Simulation summary

With HISS+SOC, we obtain for Al2 Ga2 Rh3(0001) (R-3m, #166) (13.5 Å film) a N(E) within ~0.2 eV of E_F of 0.402 states/eV per atom.
Calculations on Al8 Ga2 V1(001) (P-1, #2) (13.9 Å film) with DFT (PBEsol) yield a N(E) within ~0.2 eV of E_F of 0.562 states/eV per atom.